First-principles data

* Al, (110) top surface, current along [1-10], single crystal with fully diffuse surfaces: r2SCAN + a Boltzmann size-effect model ρ_film (5 nm, 295 K) 5.09 uOhm cm, ρ_film (10 nm, 295 K) 3.74 uOhm cm, ρ_film (20 nm, 295 K) 2.98 uOhm cm
* OSG network (SiCOH) of composition Si22C22O33H66 with as many CH3 groups as silicon atoms, reaction Si-O + HF → Si-F + H-O of one molecule with one Si-O bond, at one 1.62 Å bond picked as typical, with the attacked Si bonded to 3 O and 1 C, and the leaving O to 2 Si at an angle of 150° to the bond, with the molecule beside it, before it reacts: r2SCAN+rVV10 (remark: the glass is a bond-switching model) Bader effective charge of the Si being attacked 3.16 e, Bader charge of the leaving oxygen -1.65 e, Bader charge of the fluorine from the molecule -0.80 e, partial charge (Bader) on the transferred H 0.75 e
* the gas-phase ligand exchange Nb((CH3)3CN)(N(CH3)2)3 + SiH2Cl2 → Nb((CH3)3CN)(N(CH3)2)2Cl + SiH2ClN(CH3)2: PW6B95-D3(BJ)//ωB97X-D3(BJ) (remark: not checked against measurements) ΔH‡ (298 K, singlet path, vs. separated reactants) -8.6 kJ mol⁻¹
* ZnO, missing Zn atom (V_{Zn}), charge 0, spin 1, about Cs symmetry, nucleus: Zn with 4 O at 1.93 to 2.01 Å, 2.01 Å from the atom with the most spin, mean of 2 alike: r2SCAN on HSE06 geometries zinc-67 nuclear quadrupole coupling constant (NQCC) 10.8 MHz, site spin magnetisation (Voronoi-cell integration) 0.015 electrons